Computed values

[PBEsol on r2SCAN+rVV10 geometries] free-standing ZrO2 slab (parent phase: polar orthorhombic Pca21, orientation: (001), cation layers: 6), polar axis c, with 4 H2O taken up on each face per 27 Å² cell, faces named by its polarization as cut (remark: not checked against measurements; the film left that phase as it relaxed, and what it became depends on the search): excess energy per surface area (mean of both faces, relative to the crystal and free H2O at 0 K) = -1.120 J/m², energy relative to the bulk monoclinic (P21/c) phase and free H2O at 0 K = -258.7 meV per cation
[ωB97M-V//r2SCAN+rVV10] amorphous Si3N4 with 4.3 NH2 and 4.3 NH per 100 Å² of surface, reaction N-H* + Ru(tmm)(CO)3 → N-Ru(CO)3(tmm·H)* (Ru(tmm)(CO)3 = tricarbonyl(trimethylenemethane)ruthenium) at a full inhibitor layer of 2,2,6,6-tetramethyl-3,5-heptanedione (enol) (bound by Hthd + NH2* → C11H19O2* + NH3; 1.7 per nm²), less one molecule per cell,, 1.16 nm² cell (remark: not checked against measurements; from a constrained structure, not a true saddle; its edge-sharing tetrahedra may be unusually reactive; one patch of a glass that a learned potential made; the reference layer relaxed to a lower form; the slab has a lower form; the true top may be higher): transition-state energy (relative to the separated reactants) = 0.53 eV, activation barrier (from the adsorbed state) = 1.42 eV, shift of the transition-state energy by the inhibitor (inhibited less uninhibited surface, each at its best site) = -0.02 eV
[r2SCAN+rVV10] Si(110) surface with all other sites capped by H, gain peak (mostly the Si-H stretch of SiH bonded to Ge) in the infrared difference spectrum (after less before, reacting groups only, field normal to the surface, 20 cm-1 line width) of the step SiH2Cl* → SiH* + HCl(g) (at two bonded surface atoms (Ge-SiH2Cl and Ge-H)), 1.3 nm² cell (remark: not checked against measurements; this method's intensities are noisy on Si and Ge, and weak ones by twofold or more; the product may have lower forms): infrared intensity gained (per cell, as that of one line of the same height) = 5.0 km/mol
[a collision-limit estimate on ωB97M(2)//PBE0-D3(BJ)] gas-phase reaction Sc(iPr)3 → Sc(iPr)2 + iPr (remark: not checked against measurements): log10 of an upper bound on the high-pressure rate constant in s⁻¹ (200 °C) = -9.5, log10 of an upper bound on the high-pressure rate constant in s⁻¹ (300 °C) = -4.4, log10 of an upper bound on the high-pressure rate constant in s⁻¹ (400 °C) = -0.8
[transition-state theory on rev-vdW-DF2//r2SCAN+rVV10] clean W(110), reaction [S]* + Ta(NMe2)5 → NMe2* + [S]Ta(NMe2)4* (Ta(NMe2)5 = pentakis(dimethylamido)tantalum) at a full inhibitor layer of butanethiol (bound by BuSH → C4H9* + S* + ½ H2; 2.7 per nm²), less one molecule per cell,, 1.48 nm² cell, gas at 10 Pa (remark: not checked against measurements; from a constrained structure, not a true saddle; the product can fall back, so it assumes a further step that takes 1 s; the separated products may be too high; with estimated vibrations): log10 of the net rate per site in s⁻¹, ignoring competing reactions (150 °C) = -17.2, log10 of the net rate per site in s⁻¹, ignoring competing reactions (250 °C) = -17.4, log10 of the net rate per site in s⁻¹, ignoring competing reactions (350 °C) = -17.5
[RPBE//r2SCAN+rVV10] clean TiN (100) facet, reaction HfCpCl3 → Hf(C5H5)Cl2* + Cl* (HfCpCl3 = trichloro(cyclopentadienyl)hafnium), 1.16 nm² cell (remark: r2SCAN+rVV10 missed its lab check on barriers): activation barrier (from the adsorbed state) = 0.44 eV, transition-state energy (relative to the separated reactants) = 0.29 eV
[RPBE//rev-vdW-DF2] BH2Cl adsorbed on the Co (0001) facet (remark: the same calculation in rev-vdW-DF2 missed its lab check): adsorption energy (negative if bound) = -1.12 eV, formation energy (against BH3(g), HCl(g) and H2(g)) = -2.00 eV
[DD-RSH-CAM] ScAl7N8 [Cm], interstitial Ru, an ordered alloy (remark: a lower state may be missing; less sure for a partly filled d or f shell; this method missed its lab check): transition level above valence band (+3/+2) = 1.45 eV, transition level below conduction band (+3/+2) = 4.56 eV, transition level above valence band (+2/+1) = 3.73 eV, transition level below conduction band (+2/+1) = 2.28 eV, transition level above valence band (+1/0) = 4.01 eV, transition level below conduction band (+1/0) = 2.01 eV
[DFT-r2SCAN] fcc Ir Σ9 (221)[1-10] symmetrical tilt grain boundary with Cu impurity, substituting for Ir 2.4 Å from the boundary plane, one solute atom per 0.89 nm² (remark: this method missed its lab check): segregation energy from a substitutional site in bulk Ir (negative if bound) = -0.07 eV
[ωB97M-V//ωB97X-D3(BJ)] the gas-phase dissociative ionization e⁻ + Sn(NMe2)2 → Sn(NMe2) + NMe2⁺ + 2 e⁻ (remark: not checked against measurements; a ground state's spin is unsure; the ion is taken intact, though it has a lower isomer): thermochemical threshold energy at 0 K = 11.34 eV
[r2SCAN + SOC] OsSi2 [C2/m], r2SCAN structure, axes b < c < a (remark: it has a gap, or nearly one, in some functional, so may be no metal): mean Fermi velocity = 2.33 ×10⁵ m/s
[r2SCAN+rVV10] hydroxylated anatase TiO2(001), with 4.7 terminal OH per nm², after adsorbing 3.1 HCl per nm², 1.28 nm² cell (remark: from a provisional projection): mean ICOHP of the intact back bonds to O before the modification (surface Ti bonded to 1 Cl of the added atoms) = -4.63 eV, mean ICOHP of the intact back bonds to O after the modification (surface Ti bonded to 1 Cl of the added atoms) = -4.20 eV
[HSE06//r2SCAN+rVV10] H/AlN(10-10) with 19.4 H atoms nm⁻² adsorbed on the originally clean surface, reaction H(g) → H(surface), 0.93 nm² cell (remark: not checked against measurements; a rebuilt layer, which a real surface needn't reach): mean reaction energy (from zero up to this coverage) = -2.67 eV
[ωB97M-V//ωB97X-D3(BJ)] gas-phase dissociation Ni(EtCp)F⁻ → NiF + EtCp⁻ (remark: not checked against measurements; the double hybrid and the other functionals disagree): dissociation energy at 0 K = 3.04 eV
[LAK on r2SCAN geometries] amorphous In-Ga-Zn-O (In:Ga:Zn = 1:4:1), O atom (bonded to 3 Ga; 2.98 Å from the defect) at an O vacancy (charge +2; the missing O was bonded to 3 Ga; nearest metals Ga at 1.8 Å, Ga at 2.1 Å, Ga at 2.3 Å, In at 2.8 Å and Ga at 3.3 Å) (remark: such values missed their lab check; a learned potential made the glass; includes a lasting rearrangement of the glass): quadrupole coupling C_Q of ¹⁷O = 5.67 MHz
[DFT-r2SCAN] Al [Fm-3m], Ti-Ti pair (Ti on Al's site), 108-site supercell (remark: not checked against measurements; only an order of magnitude, with no vibrational entropy): log10 of the equilibrium pairing constant (the pairs' concentration over the product of the lone atoms', all per host atom, in dilute solution at 100 °C) = 2.5, log10 of the equilibrium pairing constant (the pairs' concentration over the product of the lone atoms', all per host atom, in dilute solution at 400 °C) = 1.7